Calculated properties

[transition-state theory on ωB97M-V//r2SCAN+rVV10] amorphous SiO₂ with a methylated surface, used as a model of SiOCH, having 2.8 Si-CH₃ and 1.4 OH per square nanometer, bis(N,N'-diisopropylacetamidinato)cobalt adsorbed, in-plane cell area 1.45 nm², pressure of the gas 10 Pa (remark: not checked against measurements; one patch of a glass that a learned potential made; the slab may have a lower form): common logarithm of the fraction of sites occupied by the intact molecule at equilibrium at 250 °C, disregarding reactions = -5.7
[transition-state theory on r2SCAN+rVV10] clean Ru(0001), reaction Ru(tmm)(CO)3 → Ru(tmm)(CO)2* + CO* (Ru(tmm)(CO)3 = tricarbonyl(trimethylenemethane)ruthenium) at a full inhibitor layer of benzoic acid (bound by PhCOOH → C7H5O2* + ½ H2; 1.9 per nm²), less one molecule per cell,, in-plane cell area 1.57 nm², pressure of the gas 10 Pa (remark: not checked against measurements; from a constrained structure, not a true saddle; with estimated vibrations): Arrhenius activation energy at 250 °C, relative to the adsorbed state = 0.25 eV, log10(ν / s⁻¹) of the reaction out of the adsorbed state at 250 °C = 13.1, decadic logarithm of the rate coefficient in s⁻¹ for reaction out of the adsorbed state at 250 °C = 10.7, base-10 logarithm of the reverse rate coefficient in s⁻¹ at 250 °C = 9.7, lg(r_f / s⁻¹) per site, reverse reaction excluded, T = 250 °C = 4.2
[transition-state theory on HSE06-D3(BJ)//r2SCAN+rVV10] non-crystalline HfO₂ with 6.7 surface OH groups per square nanometer, reaction Ge2H6 → Ge2H5* + H* (with the H going to the surface's O), in-plane cell area 1.19 nm², pressure of the gas 10 Pa (remark: r2SCAN+rVV10 missed its lab check on sticking probabilities; one patch of a glass that a learned potential made; other bonds change too; the product can fall back, so it assumes a further step that takes 1 s; with estimated vibrations): log10 of net reaction events per site per second at 150 °C, disregarding competing reactions = -7.1, log10 of net reaction events per site per second at 250 °C, disregarding competing reactions = -8.2, log10 of net reaction events per site per second at 350 °C, disregarding competing reactions = -9.0, log10 of net reaction events per site per second at 450 °C, disregarding competing reactions = -9.6
[rev-vdW-DF2//r2SCAN+rVV10] clean W(110), reaction [C6H5N]H* + Mo(NMe2)4 → [C6H5N]Mo(NMe2)3* + HNMe2 (Mo(NMe2)4 = tetrakis(dimethylamido)molybdenum) at a full inhibitor layer of aniline (bound by aniline → C6H6N* + ½ H2; 2.7 per nm²), less one molecule per cell,, 1.48 nm² of surface per supercell (remark: not checked against measurements; its electronic state is in doubt): activation barrier from the adsorbed state = 1.10 eV
[transition-state theory on optB88-vdW//r2SCAN+rVV10] TiN (100), bare, reaction C12H28NSi* + H2 → SiMe2(nOct)(NMe2) + H* at a full inhibitor layer of (dimethylamino)dimethyl(octyl)silane (bound by SiMe2(nOct)(NMe2) → SiC12H28N* + ½ H2; 1.1 per nm²), in-plane cell area 1.78 nm², pressure of the gas 10 Pa (remark: r2SCAN+rVV10 missed its lab check on layers' densities and losses; crowded by its periodic images; the reference surface relaxed to a lower form): Arrhenius activation energy at 250 °C, relative to the adsorbed state = 0.65 eV, decadic logarithm of the rate coefficient in s⁻¹ for reaction out of the adsorbed state at 250 °C = 5.5, base-10 logarithm of the reverse rate coefficient in s⁻¹ at 250 °C = 2.7, decadic logarithm of the reaction probability per incident molecule at 250 °C = -13.9
[ωB97M-V//r2SCAN+rVV10] amorphous Al2O3 with 7.2 OH per nm², reaction C4H10O3P* + H2O → BuPO3H2 + OH* at a full inhibitor layer of butylphosphonic acid (bound by BuPO3H2 + OH* → PC4H10O3* + H2O; 5.4 per nm²), 1.11 nm² cell (remark: r2SCAN+rVV10 missed its lab check on layers' densities and losses; one patch of a glass that a learned potential made; the reference surface relaxed to a lower form; the slab has a lower form): activation barrier from the adsorbed state = 1.14 eV, energy of the transition state with respect to the separated reactants = 0.71 eV
[r2SCAN+rVV10] wurtzite CoO(0001) with 5.7 bridging OH per nm² (a model of cobalt's native oxide), reaction C4H9S* + H2O → BuSH + OH* at a full inhibitor layer of butanethiol (bound by BuSH + OH* → C4H9S* + H2O; 5.7 per nm²), 1.40 nm² cell: ZPE(TS) − ZPE(separated reactants) = -0.03 eV
[r2SCAN+rVV10] clean Cu(111), inhibitor layer of diethyl disulfide (bound by Et2S2 → 2 C2H5S*), supercell area 1.48 nm², surface density 0.7 molecules per nm²: covered area fraction (van der Waals spheres) = 0.30, diameter of the largest gap in the layer = 7.5 Å, mean height of the topmost atoms of the molecules above the surface = 4.2 Å